{"compound": "Lu2Hf2Ti2Ga3N3", "space_group": "No. 36", "system": "partner: Cu(111)", "method": "r²SCAN+rVV10", "work of adhesion to Cu(111) by r2SCAN+rVV10 [J/m²]": 3.99, "wetting ratio with Cu(111) by r2SCAN+rVV10": 1.07}
{"compound": "PrIr4Ga", "space_group": "No. 187", "system": "partner: Cu(111)", "method": "r²SCAN+rVV10", "work of adhesion to Cu(111) by r2SCAN+rVV10 [J/m²]": 3.04, "wetting ratio with Cu(111) by r2SCAN+rVV10": 0.82}
{"compound": "Zr4W2GaB10", "space_group": "P-6m2", "system": "partner: Cu(111)", "method": "r²SCAN+rVV10", "work of adhesion to Cu(111) by r2SCAN+rVV10 [J/m²]": 4.53}
{"compound": "Ir4BeZn2Ga", "space_group": "P4/mmm", "system": "partner: Cu(111), face: (0 0 1)", "method": "r²SCAN+rVV10", "work of adhesion to Cu(111) by r2SCAN+rVV10 [J/m²]": 4.25}
{"compound": "Hf5ZnB8", "space_group": "No. 166", "system": "partner: Cu(111)", "method": "r²SCAN+rVV10", "work of adhesion to Cu(111) by r2SCAN+rVV10 [J/m²]": 4.33, "wetting ratio with Cu(111) by r2SCAN+rVV10": 1.16}
{"compound": "Ir4Zn2GaAl", "space_group": "No. 123", "system": "partner: Cu(111)", "method": "r²SCAN+rVV10", "work of adhesion to Cu(111) by r2SCAN+rVV10 [J/m²]": 4.39, "wetting ratio with Cu(111) by r2SCAN+rVV10": 1.18}
{"compound": "Zr2Ta2GaB6", "space_group": "No. 65", "method": "r²SCAN+rVV10", "work of adhesion to Cu(111) by r2SCAN+rVV10 [J/m²]": 4.16}
{"compound": "ZrCo2Si2", "space_group": "No. 139", "system": "partner: Cu(111)", "method": "r²SCAN+rVV10", "work of adhesion to Cu(111) by r2SCAN+rVV10 [J/m²]": 3.16, "wetting ratio with Cu(111) by r2SCAN+rVV10": 0.85}
{"compound": "Co3Si6H", "space_group": "No. 164", "system": "partner: Cu(111)", "method": "r²SCAN+rVV10", "work of adhesion to Cu(111) by r2SCAN+rVV10 [J/m²]": 2.00, "wetting ratio with Cu(111) by r2SCAN+rVV10": 0.54, "energy of the interface with Cu(111) by r2SCAN+rVV10 [J/m²]": 0.27}
{"compound": "RuPtBe2", "space_group": "No. 225", "system": "partner: Cu(111)", "method": "r²SCAN+rVV10", "work of adhesion to Cu(111) by r2SCAN+rVV10 [J/m²]": 4.01}
{"compound": "Ti5Re2B6", "space_group": "No. 65", "system": "partner: Cu(111)", "method": "r²SCAN+rVV10", "work of adhesion to Cu(111) by r2SCAN+rVV10 [J/m²]": 4.15, "wetting ratio with Cu(111) by r2SCAN+rVV10": 1.11}
{"compound": "Hf2Ti3ZnB8", "space_group": "No. 166", "system": "partner: Cu(111)", "method": "r²SCAN+rVV10", "work of adhesion to Cu(111) by r2SCAN+rVV10 [J/m²]": 4.18, "wetting ratio with Cu(111) by r2SCAN+rVV10": 1.12}